DFT results

PBEsol with a finer k-mesh on r2SCAN+rVV10 geometries predicts that a shorted capacitor of wurtzite AlN (0001) between Ni-ended NiSi2(001) electrodes (8 cation planes thick, fluorite-type NiSi2 strained to fit the film, abrupt single-domain model, polarized from bottom to top, with one N vacancy in the outermost layer at the top interface, one per 75 Å², neutral cell) (remark: not checked against measurements; an electrode reconstructed) has an E_f(vacancy) (vs. N2 at 0 K, uncorrected) of 3.17 eV.
RPBE at r2SCAN's lattice predicts that Li at an interstitial site adjacent to a substitutional In atom in elemental silicon (Si) (charge 0, C3v symmetry, atom: the defect's Li, with 9 Si and 1 In as neighbours) has an Einstein wavenumber ν̃_E in the stiffest direction with the remaining atoms held fixed (supercell of 64 sites, one k-point) of 410 1/cm.
PBE0-D3(BJ)//ωB97X-D3(BJ) gives the gas-phase ligand exchange Rh(MeCp)(chd) + AlCl3 → Rh(chd)Cl + Al(MeCp)Cl2 (chd: 1,3-cyclohexadiene) (remark: not checked against measurements) a 298 K reaction enthalpy of 128.2 kJ/mol.
r²SCAN gives an excess Au atom in non-crystalline MoN (initial guess: largest voids, structure relaxed, mean across sites) (remark: this method missed its lab check; a learned potential made the glass; other atoms move most in some hops; single hops understate the barrier to diffusion) an Em of the easiest single hop of 1.96 eV and an E_sol(TS) of the lowest-barrier hop, ref. bulk Au of 3.74 eV.
DD-r2SCAN gives H at an interstitial site adjacent to substitutional Ti on the Si site in beta-trisilicon tetranitride (spin-polarized, total moment 1 μB at charge state 0 and 0 μB at charge state -1, not the lowest-energy structure but a metastable one at charge state -1) (remark: a lower electronic state was found; such barriers missed their lab check, and real ones can be far lower) a classical electron capture barrier at charge 0 from the configuration coordinate diagram of 0.06 eV and an activation barrier for capture of an electron at charge 0, Marcus model of 0.01 eV.
r2SCAN+rVV10 predicts that the ligand transfer F* + AlCl(CH3)2 → Cl* + AlF(CH3)2, which hands Cl to a top Zr atom (originally bonded to 5 F and 3 O; already with 2 Cl in place of as many F) on fluorinated (-111) surface of monoclinic ZrO2 with 18.0 F atoms per nm² (surface unit cell of 1.33 nm²) (remark: not checked against measurements; the starting surface has a lower form; the surface is metastable, as it has a lower form) has an energy of the most strongly bound state found relative to the separated reactants of -1.84 eV.
B2GP-PLYP-D3(BJ)//ωB97X-D3(BJ) gives the gas-phase dissociative electron attachment e⁻ + Zr(OMe)4(PH3) → Zr(OMe)3(PH3)⁻ (as loosely held pieces) + OCH3 (remark: not checked against measurements) a 0 K thermochemical threshold energy of 4.62 eV.
HSE06+rVV10 on r2SCAN+rVV10 geometries gives one Re adatom on free-standing monolayer h-BN with a Stone-Wales defect (remark: the same calculation in r2SCAN+rVV10 missed its lab check; a site away from the opening is lower) a binding energy at the most stable site, relative to the free atom (positive = bound) of 2.35 eV and an energy relative to an adatom on the pristine sheet at its deepest site of -2.14 eV.
optB88-vdW//rev-vdW-DF2 predicts that the surface reaction MoCl4_ads → MoCl3_ads + Cl_ads on tetragonal MoSi2(110) terminated by both Mo and Si atoms (remark: this method puts whole depositions too far uphill) has a ΔE_rxn (species adsorbed separately) of 0.33 eV.
r2SCAN+rVV10 gives the band of the Ir-O stretch of O bonded to C and Ir (one mode per cell) at the reacting site before the step OMe* + H* → MeOH (earlier: MeOH dissociates at a bond to H) on pristine Ir(111) (1.0 nm² supercell) (remark: such values missed their lab check in r2SCAN+rVV10) a harmonic vibrational frequency of 506 1/cm and a harmonic wavenumber with deuterium substituted for hydrogen of 488 1/cm.
r2SCAN+rVV10 predicts that the band of the bend of CH bonded to two C and Ru (the lower in wavenumber of 2 such; one mode per cell) at the reacting site after the step O-H* + Ru(EtCp)(dmpd) → O-Ru(dmpd)* + EtCpH (dmpd = 2,4-dimethylpentadienyl) on Q³ α-cristobalite SiO2(101) surface (4.9 SiOH nm⁻²) (1.6 nm² supercell) (remark: not checked against measurements; the product may have lower forms) has an infrared intensity per cell for polarization perpendicular to the surface of 0.3 km/mol.
LAK on r2SCAN geometries gives an O atom (neighbours Zn at 1.90 Å (which has 4 O), In at 2.03 Å (5 O), In at 2.12 Å (3 O); 3.9 Å from the defect) at an O vacancy holding one H (charge 0; as H on metal; the missing O was bonded to 2 Ga and 1 Zn; nearest metals Ga at 1.8 Å, Ga at 1.8 Å, In at 3.0 Å, Zn at 3.1 Å and Zn at 4.0 Å) in a-InGaZnO4 at a low density of 5.24 g/cm³ (remark: not checked against measurements; a learned potential made the glass; this form is never the stable one in HSE06) a Fermi contact coupling A_iso of ¹⁷O of -57.1 MHz, a ¹⁷O hyperfine principal value (smallest in magnitude) of -46.5 MHz, a principal ¹⁷O HFCC (middle in magnitude) of -47.0 MHz and a largest-magnitude principal value of the ¹⁷O hyperfine tensor of -77.7 MHz.